Calculated properties

crystal, space group, case, theory, remark, result, measured
monoclinic La6NO5 (010), "C2/m, monoclinic", 10.9 Å film, DFT (r2SCAN), -, surface energy σ 1.27 J m-2, -
tetragonal Ca5RhPd4, "P4/mmm, tetragonal", -, SCAN+rVV10, doubtful: it includes the strain energy of another functional's geometry, formation energy per atom -0.60 eV per atom, -
MgAg2Zn, Fm-3m, -, r2SCAN+SOC, -, density of states N(E) averaged over approximately EF ± 0.2 eV 0.249 states/eV per atom; average electron speed at the Fermi level 14.02 10⁵ m/s, -
Na2CdGeSe4, I-4, "neutral Na vacancy (site 1 of 2), 32-atom cell", SCAN+rVV10, "doubtful: the moment doesn't fit the electron count, so bands are partly filled on this k-mesh", total spin moment ms of the cell 0.865 Bohr magnetons; maximum local spin moment 0.048 Bohr magnetons, -
Ta2WTiC4, -, "(100) thin film, about 9 Å thick, with Zr for the outermost Ti", MS-B86bl, -, density of states N(E) averaged over approximately EF ± 0.2 eV 0.405 states/eV per atom, -
trigonal YScCu2O4, "P-3m1, trigonal", "Cl_{O} defect (site 2 of 2), 1 in 16", DFT (LDA), -, total spin moment ms of the cell 0.999 Bohr magnetons; maximum local spin moment 0.138 Bohr magnetons, -
monoclinic BaPd8P2 (001), "C2/m, monoclinic", 7.5 Å film, DFT (r2SCAN), -, density of states N(E) averaged over approximately EF ± 0.2 eV 0.419 states/eV per atom, -
ramsdellite-type TiO2, -, -, r2SCAN0, -, calculated max. energy gap near EF 5.218 eV; calculated HOMO-LUMO gap 5.218 eV, TiO2 (TiO2(B)): band gap 3.0 eV (n-type)
tetragonal RuRh2Al3, "P4/mmm, tetragonal", "neutral Ru_{Al} defect (14-fold site), 24-atom cell", DFT (r2SCAN), -, "avg. 1NN radial relaxation around the defect (+ outward, − inward) 0.011 angstrom; largest displacement of a host atom 0.077 angstrom", -
Y2Ni2Sn, -, "(010) thin film, about 11 Å thick, with Au for the outermost Ni", HISS, -, calculated energy gap 0.00 eV, -
trigonal NbWAlC, "P-3m1, trigonal", "neutral v_{C} defect (next to 6 W), 32-atom cell", DFT-PBEsol, -, density of states N(E) averaged over approximately EF ± 0.4 eV 0.365 states/eV per atom, -
cubic Pd7In, "Fm-3m, cubic", "Pb_{In} defect, 1 in 4", DFT (r2SCAN), -, substitution energy 0.73 eV, -